* NaLiB2O4 (I-4): r2SCAN+rVV10 net magnetic moment 0.00 μB/atom